When the neutral V_S defect in tetragonal LuNaSSe (I4₁md) (supercell of 32 atoms) is calculated with PBE0, the calculated widest gap near the Fermi level is 1.899 eV and the calculated gap between filled and empty levels is 1.171 eV. When orthorhombic AlInN₈Sc₆ (Pmmm) is calculated with revPBE, the calculated widest gap near the Fermi level is 0.552 eV and the calculated gap between filled and empty levels is 0.552 eV.